DFT results

r2SCAN gives the La-Pt-Ga-Al compound LaPt₄Ga₂Al (space group R-3m) an atomic volume of 18 Å^3/atom.
r2SCAN+U gives FeTiO₄ (iron titanium oxide) (space group I-4m2) an enthalpy of formation of -2.2 eV atom⁻¹.
r2SCAN predicts that V2MoRu3 (space group P4/mmm) has a (ρλ)_max (worst transport axis) of 27.5 ×10⁻¹⁶ Ω m² and a current spin polarization of 12 %.
r2SCAN+SOC gives KLi₂AsSe₄ (space group I-42m) a SO split-off energy of 0.21 eV, a spin-orbit-induced spin splitting in the valence band of 13 meV, a linear-in-k valence-band spin-splitting parameter of 0.25 eV Å and a spin splitting ΔCB of 0.00 meV.
r2SCAN predicts that ScZr5Al6 (space group Immm) has an average interband ε₂ between 800 and 2500 nm of 29.
r2SCAN+SOC predicts that NaInTe₂ (sodium indium telluride) (space group I4/mcm) has a spin-orbit-induced spin splitting in the valence band of 0.00 meV, a linear-in-k valence-band spin-splitting parameter of 0.00 eV Å, a spin splitting ΔCB of 0.00 meV and a spin-splitting coefficient α for conduction electrons of 0.00 eV Å.
r2SCAN predicts that the Y-Pd-Al compound Y₄PdAl (space group F-43m) has a bare Drude plasma energy of 1.58 eV, a lowest plasmon energy of 12.46 eV, a localized surface plasmon resonance quality factor −ε1/ε2 at 633 nm of 0.15, an αs (opaque sample) of 43 %, a luminous transmittance of a 10 nm thick film of 26 % and an average interband ε₂ between 800 and 2500 nm of 34.
r2SCAN+rVV10 shifted to the HSE06 gap gives Tl₂NpPu₂S₆ (thallium neptunium plutonium sulfide) (space group C2/m) a 589 nm index of refraction with vibration direction nearly normal to (001) of 2.49, a refractive index nb at 589 nm of 3.75 and a refractive index for 589 nm light polarised at an angle of 4° to the a-axis of 3.53.